Simulation summary

GaB2Sb2P (Amm2)
functional: rVV10
cell volume per atom: 20.9 Å^3/atom

InScAl2N4 (P3m1), -1% biaxial strain parallel to (10-10)
functional: DFT-HSE06
calculated VBM–CBM gap: 2.70 eV

InGa2Al3N6 (Cm), -2.4% biaxial strain parallel to (010)
functional: PET-OMat-S (machine-learned potential)
E_strain: 15.34 meV atom⁻¹
mean in-plane stress (negative in compression): -8.569 GPa

Ga3AlP4 (Cm), +1.5% biaxial strain parallel to (001)
functional: MS2
electron effective mass: 0.27 mₑ